wurtzite GaN (space group P63mc), Tc-for-Ga substitution, charge +2, spin 1, about C3v symmetry, nucleus: Ga with 4 N at 1.94 to 1.95 Å, 5.24 Å from the atom with the most spin / DD-PBE0 on HSE06 geometries / ⁶⁹Ga quadrupolar coupling constant CQ -1.89 MHz / N↑ − N↓ in the atom's Voronoi cell 0.000 electrons
beta-Ga2O3, nearest-neighbor Zr_Ga–Li_Ga pair, charge 0, spin 1/2, on the Ga site with 4 O at a mean 1.84 Å and the Ga site with 6 O at a mean 2.00 Å, about C1 symmetry, nucleus: Ga with 4 O at 1.83 to 1.86 Å, 3.29 Å from the atom with the most spin / r2SCAN on HSE06 geometries / ⁶⁹Ga quadrupolar coupling constant CQ 16.6 MHz / N↑ − N↓ in the atom's Voronoi cell -0.002 electrons
cubic In2O3, nearest-neighbor Mo_In–Ga_In pair, charge +2, spin 1/2, on the In site with 6 O at a mean 2.19 Å and the In site with 6 O at a mean 2.19 Å, about C1 symmetry, nucleus: Ga with 5 O at 1.89 to 2.10 Å, part of the defect, 3.51 Å from the atom with the most spin / r2SCAN on HSE06 geometries / ⁶⁹Ga quadrupolar coupling constant CQ 6.96 MHz / N↑ − N↓ in the atom's Voronoi cell 0.002 electrons